Computed values

| Crystal | Space group | System | Theory | Remark | Surface energy γ [J/m2] |
|---|---|---|---|---|---|
| AuCu2SiS4 | I-42m | (100)-oriented surface, film 5.4 angstroms in thickness | DFT (r2SCAN) | - | 0.52 |
| WCr | Pm-3m | (110)-oriented surface, film 6.4 angstroms in thickness | HSE12 | doubtful: it includes the strain energy of another functional's geometry | 4.17 |
| Ca3Mg2In2 | Immm | (010)-oriented surface, film 10.0 angstroms in thickness | mBEEF | doubtful: it includes the strain energy of another functional's geometry | 0.79 |
| InGa2N2As | Imm2 | (100)-oriented surface, film 6.9 angstroms in thickness | hybrid DFT (HSE06) | doubtful: it includes the strain energy of another functional's geometry | 0.59 |
| Ir3Si | I4/mcm | (101) surface, 6.6 Å film | vdW-DF2 | doubtful: it includes the strain energy of another functional's geometry | 1.71 |
| Hf5C4N | Immm | (010)-oriented surface, film 4.6 angstroms in thickness | optB88-vdW | doubtful: it includes the strain energy of another functional's geometry | 2.15 |
| Mg2YGa4 | C2/c | (001)-oriented surface, film 8.6 angstroms in thickness | PET-OMat-S (machine-learned potential) | - | 0.82 |
| InGeTe3 | P21/m | (010)-oriented surface, film 6.4 angstroms in thickness | r²SCAN+D3(BJ)+SOC | doubtful: it includes the strain energy of another functional's geometry | 0.42 |
| PdNi5 | P-62m | (10-10)-oriented surface, film 7.5 angstroms in thickness | hybrid DFT (HSE06) | doubtful: it includes the strain energy of another functional's geometry | 1.60 |
| Au2AgAl | P4/mmm | (110)-oriented surface, film 8.7 angstroms in thickness | DFT (LDA) | doubtful: it includes the strain energy of another functional's geometry | 1.19 |
| AgCu3In | P-1 | (001) surface, 12.1 Å film | N12 | doubtful: it includes the strain energy of another functional's geometry | 1.03 |
| Co3Pd | I4/mmm | (100)-oriented surface, film 7.2 angstroms in thickness | MACE-MPA-0 (machine-learned potential) | - | 2.05 |
| PtPd5Cu6 | Cmmm | (010)-oriented surface, film 12.6 angstroms in thickness | PET-OMat-S (machine-learned potential) | - | 1.48 |
| Ti6N2O | P-31m | (10-10)-oriented surface, film 8.9 angstroms in thickness | SevenNet-l3i5 (machine-learned potential) | - | 1.66 |
| AgHS | Ama2 | (110)-oriented surface, film 4.3 angstroms in thickness | PET-MAD-S 1.6 (machine-learned potential) | doubtful | 0.14 |
| CaCoPdGe2 | I-4m2 | (100) surface, 6.1 Å film | DFT-PBEsol | - | 1.33 |